Simulation summary

| Formula | Space group | Method | Remark | Result | observed |
|---|---|---|---|---|---|
| Pt₅Rh | C2/m, No. 12 | r2SCAN with spin–orbit coupling | - | magnetic anisotropy constant 2.86 MJ/m³; magnetic anisotropy energy 1.6 meV per magnetic atom; magnetic anisotropy field 19 T; magnetic hardness parameter 4.89; bound on the energy product 30 kJ/m³; spin magnetisation 0.39 T | - |
| vacancy-ordered double perovskite rubidium hexabromostannate | - | r2SCAN+rVV10 | - | mean Bader charge (Rb) 0.87 e; mean Bader charge (Sn) 1.80 e; mean Bader charge (Br) -0.59 e | - |
| In₈Mg₄Ba | I4/mmm, No. 139 | r2SCAN | - | width of hyperbolic range 0.00 eV; mean interband ε2 from 800 to 2500 nm 59 | - |
| NiMn₅ | Amm2, No. 38 | r2SCAN | - | shear modulus 57.9 GPa; Young's modulus 144 GPa; Poisson ratio 0.25; density 6.88 g/cm³; hydrostatic bulk modulus 95.3 GPa; universal anisotropy index 0.37 | - |
| magnesium dititanate | C2/c, No. 15 | r2SCAN | - | elastic constant (C46) 10.9 GPa | - |
| C₈H₄CuN₄NiS₄ | P4₂/mmc, No. 131 | r2SCAN+rVV10 | - | density 1.81 g/cm³ | - |
| Sc6GeSe3S2 | C2/m | r2SCAN | - | states at the Fermi level 0.45 per eV per atom | - |
| monoclinic tricobalt tetraselenide | - | r2SCAN | - | shear modulus 49.9 GPa; Young's modulus 125 GPa; Poisson ratio 0.25; density 6.93 g/cm³; hydrostatic bulk modulus 78.2 GPa; universal anisotropy index 0.67 | Co3Se4 (bornhardtite, Fd-3m): density = 6.17 g/cm³ |
| TcAg₂NaCl₈ | P2/m, No. 10 | r2SCAN+rVV10 | - | mean Bader charge (Na) 0.88 e; mean Bader charge (Ag) 0.73 e; mean Bader charge (Tc) 1.72 e; mean Bader charge (Cl) -0.51 e | - |
| Ni₈SbAs₂ | C2/m, No. 12 | r2SCAN | - | electrons per atom (filled shells, As 4s) 1.6; band centre from the Fermi level (filled shells, As 4s) -12.88 eV; electrons per atom (filled shells, As 4p) 3.8; band centre from the Fermi level (filled shells, As 4p) -5.54 eV | - |
| Zn₃AuCa₂ | Fmmm, No. 69 | r2SCAN | - | reflectance (450 nm) 65 %; reflectance (550 nm) 64 %; reflectance (633 nm) 72 %; reflectance (650 nm) 76 % | - |
| Rb4NaI5 | R-3m | r2SCAN+rVV10 | - | energy above hull 13 meV/atom; cohesive energy 2.82 eV/atom; density 3.67 g/cm³; formation energy with spin-orbit coupling -1.636 eV/atom | - |
| SnOF₂ | Pca2₁, No. 29 | r2SCAN+rVV10 | - | energy above hull 90 meV/atom; cohesive energy 4.34 eV/atom; density 5.73 g/cm³; formation energy with spin-orbit coupling -2.307 eV/atom | SnOF2 (cubic): density = 4.77 g/cm³ |
| Ni5SnP | P4/mmm | r2SCAN | metallic, and in good metals electrons carry most of the heat | bulk over shear modulus 2.86; longitudinal sound speed 5.73 km/s; transverse sound speed 2.80 km/s; mean sound speed 3.14 km/s; Debye temperature 407 K; minimum lattice thermal conductivity 1.2 W/(m K) | - |
| SnIr₃Ca₂ | R-3m, No. 166 | r2SCAN | - | states at the Fermi level 0.70 per eV per atom | - |
| Ca2TiSnSi2O10 | P-1 | HSE06 | - | calculated band gap 5.05 eV | - |